According to r2SCAN+rVV10, a bilayer with ZrSe$_2$ on top of InSe has an E$_{bind}$ of 12.6 meV/Å^2, an interface spacing of 3.45 angstrom and an interfacial dipole step ΔV of 0.0590 eV.

At the r2SCAN+rVV10 level, BiITe on WSi2N4 shows an E$_{bind}$ of 14.7 meV/Å^2, an interface spacing of 3.54 angstrom and an interfacial dipole step ΔV of 0.127 eV.

According to r2SCAN+rVV10, a bilayer with SrFI on top of GaS has an E$_{bind}$ of 10.1 meV/Å^2, an interface spacing of 3.68 angstrom and an interfacial dipole step ΔV of -0.0264 eV.

According to r2SCAN+rVV10, a bilayer with Bi$_2$Te$_2$Se on top of MgAl$_2$S$_4$ has an E$_{bind}$ of 12.5 meV/Å^2, an interface spacing of 3.63 angstrom and an interfacial dipole step ΔV of 0.0963 eV.

At the r2SCAN+rVV10 level, a bilayer with MoSeTe on top of PtSe$_2$ shows an E$_{bind}$ of 16.2 meV/Å^2, an interface spacing of 3.68 angstrom and an interfacial dipole step ΔV of -0.208 eV.

According to r2SCAN+rVV10, MoSSe on MoS2 has an E$_{bind}$ of 17.8 meV/Å^2, an interface spacing of 3.49 angstrom and an interfacial dipole step ΔV of -0.0632 eV.

According to r2SCAN+rVV10, a bilayer with LaOCl on top of GeSe has an E$_{bind}$ of 13.6 meV/Å^2, an interface spacing of 3.28 angstrom and an interfacial dipole step ΔV of -0.124 eV.

According to r2SCAN+rVV10, YOI on GeI2 has an E$_{bind}$ of 10.1 meV/Å^2, an interface spacing of 3.81 angstrom and an interfacial dipole step ΔV of -0.0159 eV.